Calculated properties

Compound	Space group	Theory	Remark	Result	observed
AgGa	Pnma, #62	r2SCAN	-	crystal density 8.45 g/cm^3; ΔE vs. competing phases 27 meV atom⁻¹; energy of cohesion 2.84 eV/atom; electronic DOS g(EF) 0.23 per eV per atom	-
Cd2SbI	I-42d	r²SCAN+rVV10	-	heat of formation -0.27 eV/atom	-
YNi2Ge2	I4/mmm, #139	r²SCAN, for the best-conducting or the mean polarisation	above a zero of ε1 at 1.94 eV that is too damped to count	lowest plasmon energy for the electric field along the most conductive direction or averaged over directions 17.04 eV	-
SrSn3	R3m	r2SCAN	-	crystal density 6.26 g/cm^3; energy of cohesion 3.29 eV/atom; electronic DOS g(EF) 0.16 per eV per atom	-
Rb3YP2	Ibam, #72	r2SCAN	-	mh* along the heaviest direction 4.58 m_e; hole DOS mass 1.25 m_e; energy separation between the highest and second-highest valence bands at the VBM k-point 0.54 eV; minimum energy spacing between the highest and second-highest valence bands near the band edge 0.24 eV	-
CsLaCdTe3	Cmcm, #63	HSE06	-	computed bandgap 2.41 eV	-
Cs2Sr2BiAs	P4mm	HSE06	-	computed bandgap 1.53 eV	-
chalcopyrite MgGeAs2	-	r²SCAN+rVV10	-	CBM effective mass 0.12 m_e	-
LuPb	Cmcm	PBEsol	-	crystal density 11.90 g/cm^3; electronic DOS g(EF) 0.54 per eV per atom	-
SbTeI	P3m1, #156	r²SCAN+rVV10	-	crystal density 5.72 g/cm^3; ΔE vs. competing phases -28 meV atom⁻¹; energy of cohesion 2.51 eV/atom	SbTeI (orthorhombic): density = 5.96 g/cm³ (X-ray density)
BaTbMn2O5	P4/mmm, #123	r2SCAN	4f moments left out	net magnetization 0.00 μ_B/atom	-
BeTeO4	C2221	r2SCAN	-	heat of formation -1.47 eV/atom	-
Sm2OTeF2	P6_3/m, #176	r2SCAN	-	crystal density 7.22 g/cm^3; ΔE vs. competing phases 38 meV atom⁻¹	-
BaHgS2	Pmc2_1, #26	r²SCAN+rVV10	-	crystal density 5.91 g/cm^3; ΔE vs. competing phases 19 meV atom⁻¹; energy of cohesion 3.66 eV/atom	density = 5.92 g/cm³ (measured density)
SrGaSnH	P3m1	r²SCAN with independent particles and G0W0's gap, where absorption reaches 1 per μm	by direct transitions alone, 0.31 eV above the indirect gap	threshold energy hν for an absorption coefficient of 1 per micron 1.35 eV	-
HfNiP	Pnma, #62	r2SCAN	-	width of the spectral range with hyperbolic behavior 0.00 eV; C* (CIE L*C*h) 5; CIE 1976 lightness (L*) 75; CIELAB a* 2; yellowness (b*) 5; lowest plasma energy ħω_p over all polarisations 2.35 eV	-